| crystal | space group | case | theory | remark | result |
|---|---|---|---|---|---|
| gas-phase DEA reaction Si2H5Cl + e⁻ → SiH3SiHCl⁻ + H | - | parent molecule: chlorodisilane | CCSD(T)//ωB97X-D3(BJ) | not checked against measurements | E_th (thermochemical, 0 K) 1.62 eV |
| LaMgCu2 intermetallic | P63/mmc, hexagonal | r2SCAN-relaxed structure | r²SCAN+SOC + Boltzmann transport with a constant mean free path | not checked against measurements | three-axis average of the transverse orbital MR at a field-mean free path product of 100 T nm 1.8 %; three-axis average of the transverse orbital MR at a field-mean free path product of 1000 T nm 46 %; three-axis-averaged longitudinal orbital magnetoresistance at Bλ = 100 T·nm 0.45 %; three-axis-averaged longitudinal orbital magnetoresistance at Bλ = 1000 T·nm 9.5 % |
| Rh(acac)3 adsorbed on O-precovered Rh(111) (5.1 O/nm²) | - | 1.57 nm² cell, acac: acetylacetonate | optB88-vdW//rev-vdW-DF2 | the same calculation in rev-vdW-DF2 missed its lab check on clean surfaces | adsorption energy, with more negative values meaning stronger binding -1.75 eV; ΔΔE_ads vs. clean surface (positive = weaker binding) 0.77 eV |
| pristine RuAl (110) facet | - | surface Ru atom (bonded to H, 6 Al and 4 Ru, and to C of the adsorbate; 0.2 Å above the adsorbate-free surface's top heavy atom; one of 2 alike) beside intact adsorbed (benzene)(1,3-cyclohexadiene)ruthenium, adsorption density 1.00 nm⁻² | RPBE ΔSCF on r²SCAN+rVV10 geometries | its lab check passed, but had no case like this; partly dissociated, with a bond stretched by over 18%; its calibration, in a metal, may not carry over; at best metastable, as a reacted form is lower | Ru 3d5/2 core-level binding energy relative to E_F (calibrated against one experimental peak) 278.95 eV |
| bond scission in a free MnH(CO)5 molecule to form MnH(CO)4 and CO | - | - | B2GP-PLYP-D3(BJ)//ωB97X-D3(BJ) | not checked against measurements | 0 K bond dissociation energy 2.29 eV |
| tantalum carbide TaC | Fm-3m, cubic | (1 1 1) slab, C termination, outermost surface C site, 15.5 Å slab with Ta-terminated back face, cleaved at a 1.29 Å interplanar gap, geometry optimized with 1×1 periodicity | DFT (r2SCAN) | - | out-of-plane displacement Δz from the bulk site (positive outward) -0.19 Å; magnitude of the lateral shift from the unrelaxed bulk position 0.00 Å; net Bader charge -1.28 e; shortest C-Ta interatomic distance 2.051 Å |
| freestanding (011)-oriented ZrO2 thin film 8 cation layers thick, cut from the ferroelectric orthorhombic Pca2_1 phase | - | polar axis along c, 3 O replaced by NH on each surface per 38 Å² cell | r²SCAN+rVV10 | not checked against measurements; it may have no barrier to the lower form; only metastable | cation-plane spacing d(1–2), numbered inwards from the face at the positive end of the polarisation 1.514 Å; cation-plane spacing d(2–3), numbered inwards from the face at the positive end of the polarisation 1.879 Å; cation-plane spacing d(3–4), numbered inwards from the face at the positive end of the polarisation 1.876 Å; cation-plane spacing d(4–5), numbered inwards from the face at the positive end of the polarisation 1.766 Å; cation-plane spacing d(5–6), numbered inwards from the face at the positive end of the polarisation 1.762 Å; cation-plane spacing d(6–7), numbered inwards from the face at the positive end of the polarisation 1.900 Å |
| gas-phase reaction Al(MeCp)(CH3)2 → Al(CH3)2 + MeCp | - | - | a collision-limit estimate on r²SCAN-D4//PBE0-D3(BJ) with Lindemann falloff | not checked against measurements | log₁₀ k_ub (s⁻¹), upper bound at T = 300 °C and p(N2) = 100 Pa -8.3 |
| near-interfacial V_O defect with one H atom added, a-HfO2 on a-In2O3 | - | within non-crystalline In2O3, 1.3 Å from interface no. 1 | hybrid DFT (HSE06) | one site in one model; one charge is only metastable; the glass itself may hold the carrier; the passivant doesn't stay bonded at the defect; its depth differs with its charge; this method missed its lab check | (+3/+1) charge transition level above the a-In2O3 VBM 2.85 eV |
| gas-phase ligand-exchange reaction SiH(CH3)3 + Zn(C2H5)2 → Si(CH2CH3)(CH3)3 + ZnH(C2H5) | - | - | ωB97M-V//ωB97X-D3(BJ) | - | Eckart tunneling correction factor for the highest transition state at 100 °C 1; Eckart tunneling correction factor for the highest transition state at 200 °C 1; Eckart tunneling correction factor for the highest transition state at 300 °C 1; Eckart tunneling correction factor for the highest transition state at 400 °C 1 |
| w-AlN:Sc with Sc at 16.7% of cation sites | - | zero external stress, single Al40Sc8N48 SQS cell, concerted ferroelectric switching via layered hexagonal geometry | r²SCAN+rVV10 | - | spontaneous polarisation along c, taken as half the switched charge 123.4 μC cm⁻²; mean anion–cation relative displacement 1.127 Å; path-averaged dynamical charge of the anion -2.99 e |
| non-crystalline InGaZnO4 formed by cooling at 270 kelvin per picosecond | - | O atom (neighbours Ga at 1.90 Å (which has 4 O), Ga at 1.95 Å (4 O), Zn at 2.09 Å (4 O), In at 2.27 Å (2 O); 2.98 Å from the defect) at an O vacancy holding one H (charge -1; as H on metal; the missing O was bonded to 2 In and 2 Zn; nearest metals Zn at 1.7 Å, Zn at 1.9 Å, In at 2.7 Å, In at 2.7 Å and Ga at 3.2 Å) | HSE06 on r²SCAN geometries | such values missed their lab check; a learned potential made the glass; metals trap two of the electrons, and in HSE06 such forms are almost never as stable as charge +1; includes a lasting rearrangement of the glass | oxygen-17 quadrupolar coupling C_Q 2.88 MHz; electric field gradient asymmetry parameter 0.35 |
| surface reaction cyclo[C(CH2CH3)(SiI)CHCHCHCH]* → cyclo[C(CH2CH3)(Si)CHCHCHCH]* + I* on a δ-Ni2Si(100) surface terminated by Ni (axes chosen so that b < a < c) | - | - | rev-vdW-DF2 | this method missed its lab check | activation energy (E_a) relative to the adsorbed reactant state 0.10 eV |
| Si dangling bond with three Si back-bonds near the SiO2/Si0.75Ge0.25(001) interface, the Si0.75Ge0.25 strained to Si | - | 0.8 Å into the Si0.75Ge0.25 from interface 2, total charge 0, reaction: Si-H → bare Si + H in a nearby bond | hybrid DFT (HSE06) | one path at one site in one model; the products have a lower arrangement; this method missed its lab check | energy change of the reaction (products minus reactants) 1.91 eV |
| Ca-substituted polar orthorhombic Hf0.5Zr0.5O2 with Ca on 3.12% of cation sites and 1.56% of the O sites vacant to compensate it | - | ε = +3% (biaxial), (001) film, Zr16Hf15CaO63 SQS supercell, uniform P reversal, oxygen moving across the cation planes via a Pbcm structure | DFT-LDA | not checked against measurements | ΔE_sw (switching barrier) 141.0 meV per formula unit; end-point energy difference of the switching path (final minus initial) at fixed dopant arrangement 0.5 meV per formula unit; spontaneous polarisation along c, taken as half the switched charge 68.1 μC cm⁻² |
| the gas-phase reaction Si(OCH3)3(CH2CH2CH3) + SiF(OSiH3)3 → SiF(OCH3)2(CH2CH2CH3) + Si(OCH3)(OSiH3)3 | - | second reactant: a molecular model of a fluoride; surface modeled: silica | transition-state theory with Eckart tunneling on PBE0-D3(BJ)//ωB97X-D3(BJ) | not checked against measurements; part of the path wasn't followed, so the barrier may be higher | log₁₀[k_∞(100 °C)/(cm³ molec⁻¹ s⁻¹)] -27.9; log₁₀[k_∞(200 °C)/(cm³ molec⁻¹ s⁻¹)] -25.7; log₁₀[k_∞(300 °C)/(cm³ molec⁻¹ s⁻¹)] -24.3; log₁₀[k_∞(400 °C)/(cm³ molec⁻¹ s⁻¹)] -23.2 |
| hydroxylated monoclinic HfO2(-111), with 2.3 terminal OH and 2.3 bridging OH per nm² | - | surface Hf atom (bonded to 6 O, and to O of the adsorbate; 2.0 Å below the adsorbate-free surface's top heavy atom) beside intact adsorbed hexafluoroacetylacetone (enol), coverage 0.76 per nm² | r²SCAN ΔSCF on r²SCAN+rVV10 geometries | its lab check passed, but had no case like this; its calibration, in a metal, may not carry over; at best metastable, as a reacted form is lower; a bond of the surface opens; less sure for a transition metal in a compound | Hf 4f7/2 core-electron binding energy (CEBE) from the adsorbate-free substrate's vacuum level on a scale anchored to one measured line 21.39 eV |
| the aqueous conversion of [In(C5H7O2)(H2O)4]²⁺ (octahedral, singlet, ligand bound by 2 carbonyl O) to [In(C5H7O2)(H2O)5]²⁺ (capped trigonal prismatic, singlet, ligand bound by 2 carbonyl O) | - | balanced by liquid water; ligand, in any protonation state: acetylacetonate | r²SCAN-D4/SMD//B3LYP-D4 with no outer waters | not checked against measurements; a structure keeps a stray imaginary mode | ΔG°(25 °C) 11.8 kJ mol⁻¹ |
| one nickel atom on an unsupported, defect-free monolayer of 1H-MoSe2 | - | at the top of the penetration barrier | r²SCAN+rVV10 | - | deformation energy of the sheet 2.28 eV |
| clean anatase TiO2(101) | - | ligand transfer O* + SO2Cl2 → O-SO2Cl* + Cl*, which hands Cl to a top Ti atom (originally bonded to 5 O), 1.55 nm² supercell | transition-state theory on RPBE//r²SCAN+rVV10 | not checked against measurements | log10(rate/s⁻¹) per free site, from the gas at 1 Torr and 150 °C -20.3; log10(rate/s⁻¹) per free site, from the gas at 1 Torr and 250 °C -16.4; log10(rate/s⁻¹) per free site, from the gas at 1 Torr and 350 °C -13.7 |
| CH2OH(a) → CH2(a) + OH(a) on the copper (111) surface | - | - | r²SCAN+rVV10//rev-vdW-DF2 | not checked against measurements | reaction energy for separately adsorbed reactants and products -0.41 eV |
| SiH4 adsorbed on the α-quartz SiO2 (0001) surface (9.7 geminal silanols nm⁻²) | - | adsorbed as the whole molecule, 0.70 per square nanometre | RPBE-D3//r²SCAN+rVV10 | the same calculation in r2SCAN+rVV10 missed its lab check | E_ad (negative values indicate attraction to the surface) -0.18 eV |
| L12 Ga3Sc | Pm-3m, cubic | r2SCAN-relaxed structure | r²SCAN+SOC + Boltzmann transport with a constant mean free path | not checked against measurements | three-axis average of the transverse orbital MR at a field-mean free path product of 100 T nm 1.2 %; three-axis average of the transverse orbital MR at a field-mean free path product of 1000 T nm 31 %; three-axis-averaged longitudinal orbital magnetoresistance at Bλ = 100 T·nm 0.88 %; three-axis-averaged longitudinal orbital magnetoresistance at Bλ = 1000 T·nm 18 % |
| O vacancy decorated with NH near the interface of amorphous Al2O3 on amorphous InGaZnO4 | - | within non-crystalline InGaZnO4, 1.5 Å from interface no. 1 | hybrid DFT (HSE06) | one site in one model; the passivant doesn't stay bonded at the defect; includes a wider rearrangement of the stack; this method missed its lab check | (+4/+2) charge transition level above the a-InGaZnO4 VBM 1.18 eV |
| inward diffusion of O at the ferromagnetic Ni(111) surface | - | 2.1 O/nm², most stable site at depth ≤ 2.15 Å → most stable site at 2.15–4.3 Å depth | RPBE + harmonic transition-state theory on rescaled rev-vdW-DF2 geometries and vibrations | - | log₁₀[k(200 °C)/s⁻¹] -4.0; log₁₀[k(300 °C)/s⁻¹] -1.1; log₁₀[k(400 °C)/s⁻¹] 0.9 |
| Ge(100)(2×1)-Cl, one Cl atop each dimer atom | - | etch step (*Ge)2GeCl2 → the surface without it + GeCl2(g) (GeCl2 leaving; once the site has reacted with 1 HCl), 1.28 nm² supercell | rev-vdW-DF2//r²SCAN+rVV10 | r2SCAN+rVV10 missed its lab check on barriers; a lower path may exist; includes the strain of a crowded layer | activation energy barrier 0.76 eV; reverse barrier from an intermediate 0.44 eV; E_a,overall (largest rise from any state to a later one, incl. desorption) 1.06 eV |
| Si–Si bond breaking by HF attack on Si(SiH3)F2-SiH3 in water (cluster model for Si) | - | 1 M etchant, 2 more waters treated explicitly, associative channel | PBE0-D3(BJ)/SMD//B3LYP-D4 | this method missed its lab check | Gibbs free energy barrier at 25 °C (largest rise from the reactants or any preceding minimum) 91.8 kJ mol⁻¹; log₁₀(k_TST/s⁻¹) per bond (25 °C, [etchant] = 1 M) -3.3 |
| pair of neutral H and Re atoms in vacuum | - | ΔE = E_pair − ΣE_atom, lowest electronic state identified | scalar-relativistic PBE0 | not checked against measurements; lacks spin-orbit coupling, which matters here | interatomic potential at 0.45 Å 178.6 eV; interatomic potential at 0.5 Å 131.3 eV; interatomic potential at 0.6 Å 73.27 eV; interatomic potential at 0.7 Å 42.16 eV; interatomic potential at 0.8 Å 24.51 eV; interatomic potential at 0.9 Å 13.97 eV |
| YF3 (010) | - | reaction Y* + NH3(g) → Y(NH3)* at a top Y atom (originally bonded to 8 F), 1.66 nm² supercell | RPBE//r²SCAN+rVV10 | not checked against measurements | ΔE of ligand uptake -0.56 eV |
| an N vacancy in a stack of amorphous Al2O3 between TaN(001) electrodes with 4.8 more O per nm² | - | 4.4 Å inside the electrode from interface 1, at a site bonded to 6 Ta, 8.0×10¹³ per cm² | hybrid DFT (HSE06) | one site in one model; not checked against measurements | E^f at E_F of the metal electrode, vs. N2 molecules -0.08 eV |
| gaseous Cu(P(CH3)3)Cp | - | 10 Pa in 100 Pa N2 | unimolecular rate theory on PBE0-D3(BJ) | the same calculation in ωB97M-V missed its lab check on main-group rates | log10 of the upper limit to the total single-step unimolecular decomposition rate in s⁻¹ at 100 °C -12.4; log10 of the upper limit to the total single-step unimolecular decomposition rate in s⁻¹ at 200 °C -5.8; log10 of the upper limit to the total single-step unimolecular decomposition rate in s⁻¹ at 300 °C -1.5; log10 of the upper limit to the total single-step unimolecular decomposition rate in s⁻¹ at 400 °C 1.5; T at which k_uni,max = 0.01 s⁻¹ (upper bound, all one-step unimolecular decomposition channels) 285 °C |
| MoO adsorbed on Si-terminated tetragonal MoSi2(112) | - | - | rev-vdW-DF2 | - | net atoms-in-molecules (AIM) charge of the adsorbate -0.82 e; Δφ on adsorption at 1.24 nm² per adsorbate 0.07 eV; harmonic ν_max of the adsorbate 627 cm⁻¹ |